Task: estimate the MACE-MPA-0 (machine-learned potential) result for the Te_S defect (site 1 of 2) in ordered CdS0.6Se0.4 [#8] (site fraction 1/9).
Answer: substitution energy 0.49 eV

Q: What does WC give for the neutral V_O defect (next to 2 Fe) in barium magnesium iron oxide (Ba3MgFe2O9) [#164] (supercell of 30 atoms)?
A: The net spin magnetisation per cell is 0.000 μB and the largest atomic spin magnetic moment is 2.954 μB.

Q: What does PBEsol give for the Zn_Pt defect in barium platinum germanide (BaPt4Ge12) [#204] (site fraction 1/8)?
A: The DOS within ~0.4 eV of E_F is 0.457 states/eV per atom.

Q: What does r2SCAN+SOC give for Sn substituting for P in GaBPSb [P3m1] (1 in 9)?
A: The theoretical largest eigenvalue gap in the neighborhood of the Fermi level is 0.387 eV and the theoretical HOMO-LUMO gap is 0.000 eV.